B3LYP predicts that Al3B2Li5Te10 (P1, no. 1) (remark: without LO-TO splitting) has a highest optical phonon frequency at Γ of 661 cm^-1.
DFT-r2SCAN predicts that Ca5Ge2N6 (C2/m, no. 12) has a density of 3.65 g/cm3 and a cohesive energy (E_coh) of 4.53 eV atom⁻¹.